## O_i defect at the (100)-oriented 180° wall in ferroelectric orthorhombic (Pca2₁) Hf0.5Zr0.5O2, with the tetragonal pattern reversed and the polar layers in register, cations ordered in planes that alternate along c, charge -2, defect at (0, 0, 0.5) of the non-polar parent's cell, one defect per 51 Å² of wall
r2SCAN+rVV10 results
remark: not checked against measurements; uncorrected for its images' field, which can attract the wall
size of its energy difference between the two domains: 0.009 eV